Crystal  Space group  Functional  Remark  Mean distance from the Ru site to its 3 nearest neighbours [Å]
RuV3O6  R3m  PBE  doubtful  1.943